elemental sulfur in P2_1/c, +1% (010) biaxial strain by r2SCAN+D3(BJ) -> longest S bond length in the first coordination shell 2.200 Å